Computed values

Al₃BaIr [Pm3̄m] by r²SCAN => distance between the nearest iridium and aluminum atoms 2.42 Å, distance between the nearest barium and aluminum atoms 3.42 Å
AlH₄Li [I4₁/a] by r²SCAN+rVV10 => distance between the nearest aluminum and hydrogen atoms 1.64 Å, distance between the nearest lithium and hydrogen atoms 2.04 Å
ordered Cu₃Ga₀.₇₅Al₀.₂₅ [P4/mmm] by r²SCAN => distance between the nearest copper and aluminum atoms 2.57 Å, nearest-neighbour Cu–Cu distance 2.57 Å, distance between the nearest copper and gallium atoms 2.58 Å
Ba₂Ge₃InPd₄ [P4̄m2] by r²SCAN => distance between the nearest palladium and germanium atoms 2.56 Å, distance between the nearest palladium and indium atoms 2.71 Å, distance between the nearest barium and palladium atoms 3.43 Å
Ga₅Ru₂Sr [Immm] by r²SCAN => distance between the nearest ruthenium and gallium atoms 2.40 Å, distance between the nearest strontium and gallium atoms 3.35 Å
VCrCoIr [Pmmm] by r²SCAN => distance between the nearest chromium and cobalt atoms 2.55 Å, distance between the nearest vanadium and iridium atoms 2.55 Å
Ge₂IrSr₂ [C2/m] by r²SCAN => distance between the nearest iridium and germanium atoms 2.47 Å, distance between the nearest strontium and germanium atoms 3.16 Å
IrLa₄ [I4₁/amd] by r²SCAN => distance between the nearest lanthanum and iridium atoms 2.77 Å